Calculated properties

Q: What does SevenNet-l3i5 (machine-learned potential) give for rhombohedral Ru2Co2Ni (space group R3m)?
A: The bulk modulus is 164 GPa.

Q: What does SevenNet-l3i5 (machine-learned potential) give for hexagonal Ru6GaSn (space group P-6m2)?
A: The bulk modulus is 244 GPa.

As measured, CdF2 (Fm-3m) has a bulk modulus of 105.4 GPa (fluorite, 295 K, adiabatic, ultrasonic pulse).
Q: What does GGA-PBE give for cubic CdF2?
A: The bulk modulus is 94 GPa.

Task: estimate the PET-OMat-S (machine-learned potential) result for rhombohedral CsGeCl3 (space group R3m).
Answer: bulk modulus 9 GPa

Q: What does GGA-PBEsol give for Ga2AlN3 (space group P3m1)?
A: The bulk modulus is 193 GPa.

Task: estimate the r2SCAN meta-GGA result for vacancy-ordered double perovskite Cs2WCl6 (space group Fm-3m).
Answer: bulk modulus 12 GPa

Task: estimate the GGA-PBEsol result for monoclinic CdAl2Se2Te2 (space group C2).
Answer: bulk modulus 34 GPa

Q: What does MACE-MPA-0 (machine-learned potential) give for monoclinic YGaN2 (space group Cm)?
A: The bulk modulus is 104 GPa.